Simulation summary

PET-OMAD-S (machine-learned potential) gives a (001) slab of Mg$_3$MoN$_3$ (space group Cmcm, orthorhombic) (11.1 Å thick) a surface energy per unit area of 0.9 J/m².

OFR2 gives substitutional platinum on the calcium site in infinite-layer CaCuO$_2$ (1 of 8 replaced) (remark: doubtful: it includes the strain energy of another functional's geometry) a substitutional energy of 7.3 eV.

DFT (PBEsol) gives a (11$\bar{2}$0) slab of wurtzite MgS (space group P6$_3$mc, hexagonal) (18.1 Å thick) an E$_{vac}$ − E$_{VBM}$ of 6.5 eV.

vdW-DF2 predicts that substitutional indium on the silicon site (site 3 of 5) in Ge$_2$Si$_5$C (space group P3m1, trigonal) (1 of 20 replaced) has a density of states within about 0.4 eV of the Fermi energy of 0.119 states/eV per atom.

AM05 gives a neutral nickel-site vacancy (9-fold site) in Pt$_3$Ni$_3$Ge$_4$ (space group Amm2, orthorhombic) (30-atom simulation cell) a density of states within about 0.4 eV of the Fermi energy of 0.416 states/eV per atom.

HSE12s+SOC predicts that a nanosheet of In$_5$Ga$_3$Te$_2$Se$_6$ (space group Cm, monoclinic) (1L) has a calculated band gap E$_g$ of 2.3 eV.

HSE06 hybrid DFT predicts that a (110)-oriented film of MgZr$_2$Pt (roughly 12 Å in thickness, outermost Mg sites occupied by Cd) has a density of states within about 0.2 eV of the Fermi energy of 0.502 states/eV per atom.

HSE06 hybrid DFT predicts that the (001) surface of Ti2Ge (space group I4/mmm) (21.4 Å film) has a density of states within about 0.2 eV of the Fermi energy of 0.756 states/eV per atom.

DFT (PBEsol) gives a neutral calcium-site vacancy in BaCaZn$_2$Ge$_2$ (space group P$\bar{3}$m1, trigonal) (24-atom simulation cell) a density of states within about 0.4 eV of the Fermi energy of 0.430 states/eV per atom.

HSE06 hybrid DFT gives a (100) slab of Ti$_3$MoN$_2$ (space group C2/m, monoclinic) (4.2 Å thick) a work function Φ of 3.0 eV.

TASK predicts that BaIn$_2$S$_2$Se$_2$ (space group Cccm, orthorhombic) has a calculated widest band gap in the vicinity of the Fermi level of 3.284 eV and a calculated E$_{LUMO}$ − E$_{HOMO}$ of 3.284 eV.

r2SCAN meta-GGA predicts that a neutral tantalum antisite on the molybdenum site (site 5 of 5) in TaWMo$_{14}$ (space group P4/mmm, tetragonal) (32-atom simulation cell) has an avg. 1NN radial relaxation around the defect (+ outward, − inward) of 0.024 Å and a largest displacement magnitude among host-lattice atoms of 0.032 Å.